Crystal; Space group; System; Theory; Remark; Result
BaB2HfO6; R-3; +2% uniaxial strain along [11-20]; MACE-MPA-0+D3(BJ) (machine-learned potential); -; minimum optical phonon frequency ω_min at the Γ point (imaginary modes negative) 74.75 cm-1
CdHfSb; P4/nmm; lattice parameters set to ZnHfSb values; PET-OMat-S (machine-learned potential); -; minimum optical phonon frequency ω_min at the Γ point (imaginary modes negative) 70.22 cm-1
AuAg4Sn; C2/m; -; GAM; -; N(E) within ~0.2 eV of EF 0.280 states/eV per atom
Y2NbVO8; I-4; -; r²SCAN; -; volume 12 Å³/atom
MgHfZnGa; Pmmm; +1.5% (010) biaxial strain; r²SCAN; without LO-TO splitting; ω_max(Γ) 291 cm-1
SnGe2; P-3m1; +1% (0001) biaxial strain; HSE; -; "N(E) within ~0.2 eV of EF 0.038 states/eV per atom; strain energy per atom 2.195 meV atom⁻¹; mean in-plane stress (negative in compression) 1.296 GPa"
Hg2SnGeP4; I-4; lattice parameters set to Hg2SnGeAs4 values; SevenNet-0 (machine-learned potential); -; minimum optical phonon frequency ω_min at the Γ point (imaginary modes negative) 23.14 cm-1
Sc2InAl2N5; C2/m; +2% (001) biaxial strain; GGA-PBEsol; -; static relative permittivity 85
MgZnSe2; I-42d; -; GGA-PBEsol; -; "directional harmonic mean hole mass ⟨1/mh*⟩⁻¹ 0.350 m₀; arithmetic mean of the Voigt and Reuss shear moduli 20.15 GPa; E_Hill 53.92 GPa; elastic tensor component C11 72.58 GPa; elastic tensor component C12 46.84 GPa"
LaNaOSe; P4/nmm; -; DD-RSH-CAM+SOC; -; computed direct band gap 4.176 eV
K2SnPbF6; Pm; -; DFT-LDA; doubtful: the cell and its end members may not have kept one structure; E_mix (ref. KSnF3 and KPbF3, both P21/m) 1.396 meV atom⁻¹
Ga4AsBi3; I-42m; -; HSE; -; computed energy gap 0.0 eV